Formula	Space group	Case	Method	Conduction-band deformation potential [eV]
W7MoTe16	P-6m2	temperature: 900, bands: hse06, carriers: electrons, doping: 19	strained cells' levels (r²SCAN, without spin-orbit coupling)	1.9
Ag2PdO3	R3c	temperature: 900, bands: hse06, carriers: electrons, doping: 19	strained cells' levels (r²SCAN, without spin-orbit coupling)	4.0
Ra2SiSb4	I-42d	temperature: 300, bands: hse06, carriers: electrons, doping: 19	strained cells' levels (r²SCAN, without spin-orbit coupling)	1.5
AgHg2AlTe4	I-42m	temperature: 600, bands: hse06, carriers: electrons, doping: 19	strained cells' levels (r²SCAN, without spin-orbit coupling)	5.7
Cd4ZnTe5	R3m	-	strained cells' levels (r²SCAN, without spin-orbit coupling)	5.2
Pb4Te2SeS	R-3m	temperature: 300, bands: hse06, carriers: electrons, doping: 19	strained cells' levels (r²SCAN, without spin-orbit coupling)	2.3
RbTlIn2Se4	P4/nbm	temperature: 600, bands: hse06, carriers: electrons, doping: 19	strained cells' levels (r²SCAN, without spin-orbit coupling)	1.2
tetragonal TlInTe2	I4/mcm	temperature: 600, bands: hse06, carriers: electrons, doping: 19	strained cells' levels (r²SCAN, without spin-orbit coupling)	1.2
Ag2MgSiSe4	I-42m	-	strained cells' levels (r²SCAN, without spin-orbit coupling)	4.6
Cu4CdZnO8	P2/c	-	strained cells' levels (r²SCAN, without spin-orbit coupling)	1.2
GaAsSe	R-3m	temperature: 600, bands: hse06, carriers: electrons, doping: 19	strained cells' levels (r²SCAN, without spin-orbit coupling)	3.3
Ag2AuSn5P6	I-42m	temperature: 900, bands: hse06, carriers: electrons, doping: 19	strained cells' levels (r²SCAN, without spin-orbit coupling)	2.4
Se8S	C2	-	strained cells' levels (r²SCAN, without spin-orbit coupling)	4.0
Mg2HgZnSb4	Pc	temperature: 600, bands: hse06, carriers: electrons, doping: 19	strained cells' levels (r²SCAN, without spin-orbit coupling)	1.0
LaIn3S6	P21/m	-	strained cells' levels (r²SCAN, without spin-orbit coupling)	5.1
BiInGe2Te6	R3	temperature: 900, bands: hse06, carriers: electrons, doping: 19	strained cells' levels (r²SCAN, without spin-orbit coupling)	0.9